DFT results

When a single Ag adatom on graphene under 1.5% of biaxial tension is calculated with r²SCAN+rVV10 (remark: this method missed its lab check on barriers), the surface migration energy by the hopping mechanism, easiest direction is 0.001 eV.
When a short-circuited V(001)/PbZr0.5Ti0.5O3(001)/V(001) capacitor with a tetragonal P4mm film (16 cation planes thick, ending in (Zr,Ti)O2 below and PbO above, ordered alloy, bcc V strained to fit the film, single domain, polarized toward the top interface, planes counted from the interface that the polarization points away from) is calculated with r²SCAN+rVV10 (remark: not checked against measurements; the electrode is strained by up to 5.3%), the layer-averaged cation Bader charge (cation layer 7) is 2.45 e, the layer-averaged cation Bader charge (cation layer 8) is 1.40 e, the layer-averaged cation Bader charge (cation layer 9) is 2.45 e, the layer-averaged cation Bader charge (cation layer 10) is 1.40 e, the layer-averaged cation Bader charge (cation layer 11) is 2.45 e and the layer-averaged cation Bader charge (cation layer 12) is 1.40 e.
We ran HSE06 on r²SCAN geometries on a Ga atom (bonded to 4 O; 3.49 Å from the defect) at an O vacancy holding two H (charge 0; as two H on metals; the missing O was bonded to 1 In, 1 Ga and 1 Zn; nearest metals Ga at 1.7 Å, Zn at 2.0 Å, In at 2.6 Å, Zn at 3.0 Å and In at 3.6 Å) in low-density amorphous structure of InGaZnO4 at 5.24 grams per cubic centimetre (remark: such values missed their lab check; a learned potential made the glass; includes a lasting rearrangement of the glass) and found that its ⁷¹Ga quadrupolar coupling constant C_Q is 6.9 MHz.
When the Ia-3 phase of In2O3 with iodine incorporated at 1.04% of its oxygen sites (4.8×10²⁰ dopants per cm³) (periodically doped with neutral impurities, r2SCAN cell parameters from before doping, excluding SOC) is calculated with TASK on r²SCAN geometries (remark: not checked against measurements), the doping shift ΔEv of the lowest-energy component of the split VB edge is -0.029 eV, the spectral weight of the lowest sublevel of the split valence band edge is 88 %, the valence band edge shift due to doping (second split component from the bottom) is 0.070 eV and the spectral weight carried by the second-lowest component of the split valence band maximum is 7 %.
We ran r²SCAN+rVV10//rev-vdW-DF2 on SiHCl3 on Si-terminated TaSi2(10-12) with a preadsorbed N(CH3)2 density of 3.9 × 10¹⁴ cm⁻² (slab cell with a surface area of 1.53 nm²) (remark: the same calculation in rev-vdW-DF2 missed its lab check on clean surfaces; an adsorbed state may be short-lived) and found that its shift in adsorption energy vs. the clean surface (positive if weaker) is 0.06 eV.
We ran r²SCAN+rVV10 on a shorted MIM capacitor with a wurtzite AlN(0001) dielectric and Pt(111) electrodes (8 cation planes thick, fcc Pt strained to fit the film, abrupt single-domain model, with 1/3 N added for each outermost cation at its top interface, at the top electrode) (remark: this method missed its lab check; an electrode reconstructed; includes any change in the interface's bonding) and found that its ΔΦB for electrons (P away from electrode − P toward electrode) is -0.42 eV and its eff. screening length is -0.014 Å.
When a Ga atom (with a share of the trapped electrons; neighbours O at 1.89, 1.90 and 1.91 Å; nearest metal Ga at 2.43 Å; 1.56 Å from the defect) at an O vacancy (charge 0; the missing O was bonded to 3 Ga; nearest metals Ga at 1.4 Å, Ga at 1.6 Å, Ga at 2.3 Å, Ga at 3.1 Å and Ga at 3.6 Å) in amorphous Ga2O3 is calculated with r²SCAN (remark: such values missed their lab check; a learned potential made the glass), the ⁷¹Ga quadrupolar coupling constant C_Q is 28.3 MHz and the quadrupolar asymmetry parameter ηQ is 0.61.
We ran r²SCAN on an O atom (bonded to 3 In and 1 Zn; 3.33 Å from the defect) at an O vacancy holding one H (charge +1; as H on metal; the missing O was bonded to 1 Ga and 2 Zn; nearest metals Ga at 1.8 Å, Zn at 1.9 Å, Zn at 2.1 Å, Zn at 2.9 Å and Ga at 3.3 Å) in amorphous In-Ga-Zn oxide (In:Ga:Zn = 2:1:3) (remark: not checked against measurements; a learned potential made the glass; without the cell's charged background, about 0.2 eV higher per unit of positive charge; with the core hole its sign may differ) and found that its initial-state ΔBE(O 1s) vs. the O mean in the defect-free film is -0.48 eV and its initial-state O 1s core-level shift (CLS) from the same atom's binding energy in the pristine structure is -0.26 eV.
When a defect pair of a substitutional sodium impurity at the zinc site and a substitutional sulfur impurity at the oxygen site in zinc monoxide (ZnO) (charge state +1) is calculated with r²SCAN (remark: such values missed their lab check, which had only other elements), the initial-state shift in Zn 2p core-electron binding energy (ΔCEBE) from its perfect-crystal value, for a single atom 3.7 Å from the defect center is 1.76 eV.
We ran RPBE//rev-vdW-DF2 on RuCp2 adsorbed on Ru(0001) precovered with 3.8 CO per nm² (slab cell with a surface area of 1.59 nm²) (remark: the same calculation in rev-vdW-DF2 missed its lab check on clean surfaces) and found that its adsorption energy E_ads (negative = bound) is 0.42 eV and its shift in adsorption energy vs. the clean surface (positive if weaker) is -0.11 eV.
When interstitial Ni in amorphous Al2SiO5 (charge -1, Fermi level at the gap centre, ⟨lowest-energy site⟩ averaged over the simulation cells) is calculated with PBEsol on r²SCAN geometries (remark: not checked against measurements; a learned potential made the glass), the dissolution energy relative to bulk Ni is 3.96 eV and the solution energy relative to an isolated Ni atom is -1.50 eV.
We ran HSE06 on interstitial O near the interface of Al2O3 on cation-terminated In0.5Ga0.5As(001) (6.0 Å into the In0.5Ga0.5As from interface 2, the lower cation-terminated (001) face of In0.5Ga0.5As against Al2O3, bonded to 1 As + 1 Ga + 1 In at charge +2, bonded to 2 Ga + 2 In at charge -2) (remark: one site in one model; its depth differs with its charge) and found that its net spin magnetic moment in charge state +2 is 0.00 μ_B, its length of the shortest bond formed by the O atom, with As, charge state +2 is 1.823 Å and its net atomic charge on the O atom from IAO population analysis, charge state +2 is -0.76 e.
When a Ruddlesden-Popper Sr5Ti4O13 supercell (2 f.u.) containing 1 La and 1 Na on the Sr sublattice (lowest-energy ordering found, zero-stress cell, space group P1, in-plane axes of the ideal RP cell labeled a ≤ b, single domain at 0 K under fixed strain) is calculated with PBEsol (remark: the same calculation in r2SCAN+rVV10 missed its lab check; a very soft mode makes the permittivity uncertain along one axis; functionals disagree on whether it's polar; the cell is polar, so this may be a frozen ferroelectric's response; its symmetry isn't settled), the ⟨εs⟩ is 270, the static k-value in the a direction is 486, the static dielectric constant along b is 295 and the static relative permittivity along the c axis is 29.9.
When an O atom (bonded to 1 In and 2 Ga at 1.86 to 2.20 Å) in amorphous InGaO_x (In/Ga = 1/1) (pristine, quenched model 8) is calculated with r²SCAN with semicore states (remark: such values missed their lab check; a learned potential made the glass), the nuclear quadrupole coupling constant C_Q of ¹⁷O is 4.51 MHz.
When hafnium-doped wurtzite AlN (6.25% of the cation sites) with 2.08% compensating cation vacancies (biaxially strained (-3%) (0001) film, single Al44Hf3N48 SQS, coherent polarization reversal through the layered hexagonal phase) is calculated with r²SCAN+rVV10, the average anion displacement relative to the cations is 1.262 Å and the Z* of an anion averaged over its travel is -2.89 e.
When a defect pair of a substitutional zinc impurity at the tin site and an oxygen vacancy defect in rutile tin(IV) oxide in P4_2/mnm, No. 136 (most stable configuration of each charge state) is calculated with HSEsol (remark: not checked against measurements), the relaxation volume at charge +1, Fermi level at the top of the valence band is 1.4 Å³ and the defect relaxation volume in charge state +1 at EF = E_CBM is 10.0 Å³.
We ran RPBE-D3//r²SCAN+rVV10 on N2O adsorbed on Si(111)-(1×1)-Cl with monolayer Cl termination of the top Si atoms (undissociated, 0.87 molecules/nm²) (remark: not checked against measurements) and found that its adsorption energy (negative if bound) is -0.12 eV.
We ran r²SCAN+rVV10 on pyridine adsorbed on α-quartz SiO2(0001) with 9.7 F per nm² (undissociated, 0.70 molecules/nm²) and found that its net QTAIM charge of the adsorbate is 0.09 e and its adsorption-induced vacuum level shift is -1.28 eV.
When a defect pair of a substitutional niobium impurity at the zirconium site and an oxygen vacancy defect in monoclinic zirconium(IV) oxide (charge 0, spin 1/2, on the O site with 4 Zr at a mean 2.21 Å, about C1 symmetry, nucleus: Zr with 6 O at 2.04 to 2.25 Å, 3.46 Å from the atom with the most spin) is calculated with HSE06 (remark: hardly checked against measurements for such a metal; the isotropic part is numerically unsure by about 3 MHz; the isotropic part lacks core polarization), the isotropic ⁹¹Zr HFCC is 7.45 MHz.
When an O atom (bonded to 3 Ga; 3.11 Å from the defect) at interstitial H (charge -1; as a hydroxyl; nearest metals Ga at 2.4 Å, Ga at 2.6 Å, Ga at 2.7 Å, Zn at 3.0 Å and Ga at 3.2 Å) in amorphous Ga-Zn oxide (Ga:Zn = 5:1) is calculated with r²SCAN (remark: such values missed their lab check; a learned potential made the glass; metals trap two of the electrons), the nuclear quadrupole coupling constant C_Q of ¹⁷O is 4.93 MHz and the quadrupolar asymmetry parameter ηQ is 0.58.
When the aqueous cleavage of the Si-O bond of Si-OH at a corner of the cube Si8O12, whose other corners bear H (a cluster model of SiO2) by HF2⁻ (1 M etchant, 3 more waters treated explicitly, associative channel) is calculated with r²SCAN-D4/SMD//B3LYP-D4 (remark: this method missed its lab check; the change with temperature is unreliable), the log10(k_Eyring/s⁻¹) per bond at 80 °C with 1 mol/L etchant is 3.6.
We ran r²SCAN on tetragonal pentatungsten trisilicide (W5Si3) in I4/mcm, No. 140 (W5Si3 prototype, fully relaxed shear in the (110)[1-11] slip system) (remark: not checked against measurements) and found that its γ_eng at τ_peak is 22.8 %.
When the reaction Si-H + HCl → Si-Cl + H2 of one molecule with one Si-H bond in a-SiCN:H with 21 at.% H (modeled as Si46N32C26H28) (at one Si–H bond of length 1.49 Å chosen for a low saddle-point energy, with nearest neighbours 1 H and 3 C for the attacked atom and 1 Si for the leaving atom) is calculated with r²SCAN+rVV10 (remark: this method missed its lab check on reaction energies; the glass is a bond-switching model; this glass's gap and easiest reactions may be those of defects), the reaction energy ΔE (from the isolated molecule and bare glass, byproduct released as gas, negative if favorable) is -1.02 eV.
We ran PBEsol on HSE06 geometries on a substitutional palladium impurity at the gallium site in gallium mononitride (GaN) (charge +1, spin 1, about C3v symmetry, nucleus: Ga with 4 N at 1.93 to 1.98 Å, 3.18 Å from the atom with the most spin, mean of 3 alike) and found that its ⁶⁹Ga nuclear quadrupole coupling eQV_zz/h is 13.2 MHz and its ∫(ρ↑ − ρ↓) dV over the atom's Voronoi cell is 0.001 electrons.
When the aqueous conversion of [Cu(C4H4O5)(H2O)3]⁻ (roughly seesaw, singlet, ligand bound by 1 carboxyl O, protonated at alcohol O) to [Cu(C4H4O5)(H2O)2]⁻ (T-shaped, singlet, ligand bound by 1 carboxyl O, protonated at alcohol O) (balanced by liquid water; ligand, in any protonation state: L-malate) is calculated with r²SCAN-D4/SMD//B3LYP-D4 with no outer waters (remark: not checked against measurements), the standard Gibbs free energy change at 25 °C is 8.5 kJ mol⁻¹.
When gaseous Co(CO)2(NO)(NMe3) (name: dicarbonyl(nitrosyl)(trimethylamine)cobalt) is calculated with ωB97M-V without VV10//ωB97X-D3(BJ) (remark: not checked against measurements; spin-contaminated), the static electronic polarizability (αxx + αyy + αzz)/3 is 18.3 Å³.
We ran r²SCAN+rVV10 on a C atom (in C3H7AlO; bonded to H, O and 2 C) of the adsorbed product of the step O-H* + O-AlMe(OiPr)* → (O)2Al(OiPr)* + CH4 (earlier: AlMe2(OiPr) monomer binds at O-H and loses Me as CH4) on non-crystalline Ta2O5 carrying 4.7 OH per nm² of surface (surface coverage 0.79 nm⁻²) (remark: one small patch, and a learned potential made the glass; the surface is metastable, as it has a lower form; the product may have lower forms) and found that its C–H bond length is 1.10 Å, its C–O bond length is 1.41 Å, its bonded C–C distance is 1.52 Å and its height relative to the topmost heavy atom of the surface before adsorption is 0.5 Å.
We ran r²SCAN on a defect pair of a substitutional carbon impurity at the oxygen site and a substitutional carbon impurity at the oxygen site in orthorhombic hafnium(IV) oxide (HfO2) in Pca2_1, No. 29 (charge 0, at a 4-fold site of O, C1 symmetry, local vibrational mode: the 2nd highest of 2, mainly a stretch of Hf-C) (remark: its lab check passed, but had no case like this; may lie within the host's longitudinal optical band) and found that its harmonic wavenumber ν̃ is 796 cm⁻¹.
We ran r²SCAN on an O atom (bonded to 1 In, 1 Ga and 1 Zn; 3.72 Å from the defect) at interstitial H (charge -1; as a hydroxyl; nearest metals In at 2.4 Å, In at 2.7 Å, In at 2.8 Å, Ga at 2.9 Å and In at 3.4 Å) in amorphous In-Ga-Zn oxide (In:Ga:Zn = 10:1:1) (remark: not checked against measurements; a learned potential made the glass; the structure isn't a minimum in HSE06; it may ionize in a larger cell; metals trap two of the electrons, and in HSE06 such forms are almost never as stable as charge +1; includes a lasting rearrangement of the glass; without the cell's charged background, about 0.2 eV higher per unit of positive charge; with the core hole its sign may differ) and found that its initial-state ΔBE(O 1s) vs. the O mean in the defect-free film is 0.01 eV and its initial-state O 1s core-level shift (CLS) from the same atom's binding energy in the pristine structure is 0.16 eV.
When the short-circuited Zr/wz-Zn0.67Mg0.33O/Zr heterostructure with all layers (0001)-oriented (film thickness 8 cation layers, ordered zigzag chains of the minor cation, hcp Zr constrained to the film's in-plane lattice, one domain) is calculated with RPBE on r²SCAN+rVV10 geometries (remark: not checked against measurements; an interface reacted; carriers spilled into the film in r2SCAN+rVV10, so barriers and fields reflect a pinned band edge, not the interface), the out-of-plane internal field E_int in the film (positive if parallel to the polarization) is 4.6 MV/cm.
We ran PBE0-D3(BJ)//ωB97X-D3(BJ) on the gas-phase ion-pair formation e⁻ + Ti(MeCp)H3 → Ti(MeCp)H2⁺ (rearranged) + H⁻ + e⁻ (remark: not checked against measurements) and found that its minimum energy thermochemically required for the reaction at 0 K is 7.87 eV.
When a 6-atom Au cluster on monolayer 1T-SnS2 (unreacted with the surface) is calculated with r²SCAN+rVV10 (remark: this method missed its lab check), the heaped or upright form energy, taken relative to the flat-lying form is 0.06 eV.